{"formula": "InSn", "sg": "P63/mmc, #194", "case": "-1% biaxial strain parallel to (11-20)", "xc": "MACE-MPA-0 (machine-learned potential)", "energy relative to the unstrained cell [meV/atom]": 0.366, "mean in-plane stress, positive in tension [GPa]": -0.210}
{"formula": "Hf4ZrN5", "sg": "I4/mmm", "case": "-1% biaxial strain in the (001) plane", "xc": "PET-MAD-S 1.6 (machine-learned potential)", "energy relative to the unstrained cell [meV/atom]": 4.290, "mean in-plane stress, positive in tension [GPa]": -6.010}
{"formula": "PtNi3Si4", "sg": "Cmc21, #36", "case": "+0.8% strain applied along the [010] axis", "xc": "PET-OMAD-S (machine-learned potential)", "energy relative to the unstrained cell [meV/atom]": 0.339, "uniaxial stress, positive in tension [GPa]": 1.097}
{"formula": "ordered PbZr0.5Ti0.5O3", "sg": "Pmm2, #25", "case": "-2.25% biaxial strain parallel to (001)", "xc": "GGA-PBEsol", "energy relative to the unstrained cell [meV/atom]": 6.594, "mean in-plane stress, positive in tension [GPa]": -3.065}
{"formula": "Sn2SiGe3", "sg": "Imm2", "case": "+0.5% biaxial strain in the (001) plane", "xc": "GFN1-xTB (tight binding)", "energy relative to the unstrained cell [meV/atom]": 0.408, "mean in-plane stress, positive in tension [GPa]": 0.433}
{"formula": "GeSi5C6", "sg": "P3m1, #156", "case": "-3% biaxial strain parallel to (0001)", "xc": "SevenNet-l3i5 (machine-learned potential)", "energy relative to the unstrained cell [meV/atom]": 32.11, "mean in-plane stress, positive in tension [GPa]": -16.54}
{"formula": "ordered Hf0.25Ti0.75N", "sg": "Cmmm, #65", "case": "+3% biaxial strain in (100), no Poisson relaxation", "xc": "GFN1-xTB (tight binding)", "energy relative to the unstrained cell [meV/atom]": 26.86, "mean in-plane stress, positive in tension [GPa]": 13.00}
{"formula": "rutile TiO2", "case": "applied [001]–[100] shear of +3%", "xc": "PET-MAD-S 1.6 (machine-learned potential)", "energy relative to the unstrained cell [meV/atom]": 3.585, "shear stress [GPa]": 3.657}